Calculated properties

Crystal, Symmetry, Case, Functional, Remark, γ_surf [J/m^2], experiment
Pt2Pd2Ni5(100) surface, C2/m, 10.4 Å film, optPBE-vdW, doubtful: it includes the strain energy of another functional's geometry, 2.1, -
Fe3Co2Ni7(001) surface, C2, 12.1 Å film, SevenNet-0 (machine-learned potential), -, 1.8, -
TiTa2NbC4(100) surface, I-4m2, 6.6 Å film, PET-OMat-S (machine-learned potential), -, 1.3, -
YTaO4, I41md, "(110) surface, 9.8 Å film", r²SCAN, -, 1.0, -
PtNi2CuAl2(110) surface, P4mm, 6.2 Å film, r²SCAN, -, 1.7, -
Y5GaAl4(110) surface, P4/mmm, 5.0 Å film, r2SCAN+SOC, doubtful: it includes the strain energy of another functional's geometry, 1.1, -
ScGa2AlO6(001) surface, C2/c, 10.3 Å film, MACE-MPA-0 (machine-learned potential), -, 1.3, -
CaWO4, I41/amd, "(100) surface, 3.7 Å film", r²SCAN, -, 0.5, -
Cu2CdIn2Se5(010) surface, Cm, 8.3 Å film, N12, doubtful: it includes the strain energy of another functional's geometry, 0.3, -
Ti3Pt2NiSi3(010) surface, Imm2, 12.2 Å film, HSE, doubtful: it includes the strain energy of another functional's geometry, 2.3, -
Rb2PdCl3I(110) surface, Amm2, 10.3 Å film, PET-OMat-S (machine-learned potential), -, 0.1, -
Ti, P6/mmm, "(10-11) surface, 11.4 Å film", spline MEAM (force field), -, 1.6, Ti (P63/mmc): mean surface energy 1.7 J/m²